Formula & Symmetry & Functional & Field gradient Vzz (Ca) [×10²¹ V/m²] & Field gradient's asymmetry (Ca) & Quadrupole coupling size (Ca) [MHz] & Highest NQR line (Ca) [MHz] & Field gradient Vzz (Zn) [×10²¹ V/m²] & Field gradient's asymmetry (Zn) \\
\hline
Ca2ZnIn & P4/mmm & DFT-r2SCAN & -1.03 & 0.63 & 1.02 & 0.209 & -1.29 & 0.00 \\